With HSE06 hybrid DFT, we obtain for O vacancy with 2 added H atoms near the amorphous ZrO2/amorphous Al2O3 interface (0.1 angstroms inside the Al2O3 (amorphous) from interface 1) (remark: one site in one model; a metastable level; this method missed its lab check) a transition level above valence band of amorphous ZrO2 (+1/0) of 2.70 eV.